Simulation summary

LAK on r2SCAN geometries run on amorphous InGaZnO_x (In/Ga/Zn molar ratio 3/2/1), In atom (bonded to 5 O at 2.03 to 2.27 Å), quenched structure 2, no defects (remark: such values missed their lab check, which had only other elements; a learned potential made the glass) finished: ¹¹⁵In quadrupolar coupling constant C_Q = 125 MHz
r2SCAN-D4//ωB97X-D3(BJ) run on e + HfF2Cl2 → Cl + HfF2Cl+ + 2e (dissociative ionization, gas phase) (remark: not checked against measurements) finished: thermodynamic threshold energy at 0 K = 13.25 eV
LAK on r2SCAN geometries run on non-crystalline InGaZnO4 formed by cooling at 270 kelvin per picosecond, O atom (bonded to 2 In and 1 Ga; 2.88 Å from the defect) at interstitial H (charge -1; as a hydroxyl; nearest metals Zn at 2.4 Å, Ga at 2.4 Å, Ga at 2.8 Å, Ga at 3.4 Å and Ga at 3.6 Å) (remark: such values missed their lab check; a learned potential made the glass; metals trap two of the electrons, and in HSE06 such forms are almost never as stable as charge +1; includes a lasting rearrangement of the glass) finished: C_Q (e²qQ/h) of ¹⁷O = 5.56 MHz
PBE0-D3(BJ)//ωB97X-D3(BJ) run on the gas-phase dissociative ionization e⁻ + SnCl2(OMe2) → SnCl2⁺ + Me2O + 2 e⁻ (remark: not checked against measurements) finished: thermodynamic threshold energy at 0 K = 10.55 eV
r2SCAN-D4//ωB97X-D3(BJ) run on gas-phase dissociative electron attachment e⁻ + MgCl(OSiMe3) → Mg(OSiMe3) + Cl⁻ (remark: not checked against measurements) finished: thermodynamic threshold energy at 0 K = 1.15 eV
rev-vdW-DF2 run on surface reaction Al(CH3CH(CH2)CH3)2(ads) + ScBr3(ads) → Al(CH3CH(CH2)CH3)2Br(ads) + ScBr2(ads) on Al/Sc-terminated Al3Sc(111) (remark: this method missed its lab check; no saddle was found on the path) finished: energy of the highest point on the proposed path relative to the reactants adsorbed separately = 0.90 eV
r2SCAN meta-GGA run on amorphous In-Ga-Zn oxide (In:Ga:Zn = 5:1:3), In atom (bonded to 5 O at 2.04 to 2.38 Å), defect-free, quenched sample 2 (remark: such values missed their lab check, which had only other elements; a learned potential made the glass) finished: ¹¹⁵In quadrupolar coupling constant C_Q = -381 MHz, ηQ = 0.10
harmonic transition-state theory on RPBE//rev-vdW-DF2 run on COOH(a) → CO(a) + OH(a) on the molybdenum (321) surface finished: log10(k1/s⁻¹), forward step, T = 200 °C = 5.5, log10(k1/s⁻¹), forward step, T = 300 °C = 6.8, log10(k1/s⁻¹), forward step, T = 400 °C = 7.8, base-10 logarithm of the per-site reverse rate constant in s⁻¹ at 300 °C and unit coverages = -7.9
HSE06 on r2SCAN+rVV10 geometries run on wurtzite Al0.75Sc0.25N with O on 6.25% of the anion sites and compensating vacancies on 2.08% of the cation sites, stress-free, one quasi-random Al35Sc12N45O3 cell, uniform polarization reversal through the layered hexagonal structure (remark: not checked against measurements) finished: switching barrier Eb = 124.5 meV per formula unit
HSE06 (relaxed in HSE06) run on substitutional N at the O site in amorphous In2O3, average over sites (remark: a learned potential made the glass; not checked against measurements, and a related check on crystals missed; the sites that gave a value needn't be typical) finished: energy of the oxygen vacancy filling reaction with half a molecule of N2 (defect charge +2 unfilled and -1 filled, Fermi level at the conduction band minimum, negative if favoured) = 2.10 eV
ωB97M(2)//PBE0-D3(BJ) run on gas-phase reaction Mn(dmp)2 → Mn(dmp) + dmp, dmp: 3-dimethylaminopropyl (remark: not checked against measurements) finished: ΔH_diss(298 K) of the bond = 311.2 kJ mol⁻¹
r2SCAN+rVV10 run on a-Al2O3 (7.2 OH/nm²), reaction [C4H10O3Si]H* + MoO2Cl2 → [C4H10O3Si]MoO2Cl* + HCl at a full inhibitor layer of butyltrihydroxysilane (bound by Si(nBu)(OH)3 + OH* → SiC4H11O3* + H2O; 3.6 per nm²), cell footprint 1.11 nm² (remark: an unconfirmed saddle; one patch of a glass that a learned potential made; the slab has a lower form) finished: H–Cl distance between the reacting atoms in the transition state = 1.45 Å, Mo–O distance between the reacting atoms in the transition state = 1.98 Å, O–H distance between the reacting atoms in the transition state = 1.36 Å, Mo–Cl distance between the reacting atoms in the transition state = 2.75 Å
DD-PBE0 on r2SCAN geometries run on interstitial Na in organosilicate glass (SiCOH) with a methyl-to-Si ratio of 1, charge q = +1, average of all cells (remark: not checked against measurements; the glass is a bond-switching model) finished: migration barrier over 10 Å from the lowest-energy site = 0.76 eV
r2SCAN-D4//PBE0-D3(BJ) run on the gas-phase reaction Pt(MeCp)(CH3)3 → Pt(CH3)2 + cyclo[C(CH3)CHCH(CH3)CHCH] (remark: the same calculation in ωB97M-V missed its lab check on main-group barriers) finished: enthalpy barrier at 298 K for one step = 193.1 kJ mol⁻¹
binary-encounter-Bethe (BEB) theory on Hartree-Fock orbitals with an ωB97M-V threshold run on gaseous SiCl(OMe)2, name: chlorodimethoxosilicon (remark: not checked against measurements) finished: ionization rate constant Kiz for Maxwellian electrons at Te = 2 eV = 3.3e-16 m³/s, ionization rate constant Kiz for Maxwellian electrons at Te = 3 eV = 2.4e-15 m³/s, ionization rate constant Kiz for Maxwellian electrons at Te = 5 eV = 1.6e-14 m³/s, ionization rate constant Kiz for Maxwellian electrons at Te = 10 eV = 8.6e-14 m³/s
CCSD(T)//ωB97X-D3(BJ) run on e + AlCl2(OH) → Cl + AlCl(OH)+ + 2e (dissociative ionization, gas phase) (remark: not checked against measurements) finished: thermodynamic threshold energy at 0 K = 12.58 eV